When the (11-20) surface of trigonal ScTlGeCl6 [P312, trigonal] (10.0 Å slab) is calculated with PET-OMat-S (machine-learned potential), the specific surface energy is 0.13 J/m^2.